Computed values

HSE06 run on orthorhombic ordered Hf0.75Zr0.25O2 [Amm2, orthorhombic], ε_biax = +2% in the (001) plane finished: calculated direct gap E_g,dir = 5.795 eV
MACE-MPA-0 (machine-learned potential) run on WPdNi2Ge2 [P4mm] finished: formation energy per atom = -0.12 eV atom⁻¹
PET-MAD-S 1.6 (machine-learned potential) run on trigonal GeSeO [P3_1, trigonal] finished: isotropic shear modulus μ (Hill approximation) = 20.29 GPa, Young's modulus E in the Hill approximation = 51.08 GPa, second-order elastic constant C11 = 51.36 GPa, second-order elastic constant C12 = 22.69 GPa, second-order elastic constant C13 = 24.15 GPa, second-order elastic constant C33 = 80.01 GPa
HSE06 run on PbHgSTe [I-4m2] finished: density of states within about 0.2 eV of the Fermi energy = 0.170 states/eV per atom
SCAN run on orthorhombic CuNiRu [Imm2, orthorhombic], at a pressure of 5 GPa finished: calculated electronic band gap = 0.00 eV
mBEEF run on Ba2CaRuSe6 [I4/m] finished: calculated direct gap E_g,dir = 0.549 eV
r2SCAN run on tetragonal CoRu3WSi5 [P4mm, tetragonal] finished: formation energy per atom = -0.38 eV atom⁻¹
DSH run on monoclinic C8H6N2S6 [P2_1/c, monoclinic], at a pressure of 1.5 GPa finished: calculated electronic band gap = 1.29 eV